Crystal; Symmetry; Theory; Result
La2InGa2; No. 12; r2SCAN meta-GGA; "average net Bader charge per La atom 1.23 e; average net Bader charge per In atom -0.48 e; average net Bader charge per Ga atom -0.99 e"
Ag2RuO4; C2/m; r2SCAN meta-GGA; "average net Bader charge per Ag atom 0.75 e; average net Bader charge per Ru atom 2.13 e; average net Bader charge per O atom -0.91 e"
La2AuZn3Al4; P-4m2; r2SCAN meta-GGA; "average net Bader charge per La atom 1.45 e; average net Bader charge per Au atom -2.21 e; average net Bader charge per Zn atom -1.30 e; average net Bader charge per Al atom 0.80 e"
Cu4Au3Zn2; No. 2; r2SCAN meta-GGA; "average net Bader charge per Cu atom 0.18 e; average net Bader charge per Au atom -0.57 e; average net Bader charge per Zn atom 0.48 e"